Computed values

Calculations on CH3C(CH2)C(CH3)CH3 on the (10-15) surface of ruthenium with rev-vdW-DF2 yield a net Bader charge of the adsorbate of -0.30 e, an adsorbate-induced work function change, one adsorbate per 1.35 nm² of -0.69 eV and a highest harmonic vibrational frequency of the adsorbate of 3065 cm-1.

Calculations on BBr on the (321) surface of molybdenum with rev-vdW-DF2 (remark: some starts fell apart, so it may be short-lived) yield a net Bader charge of the adsorbate of -0.85 e, an adsorbate-induced work function change, one adsorbate per 1.11 nm² of -0.01 eV and a highest harmonic vibrational frequency of the adsorbate of 556 cm-1.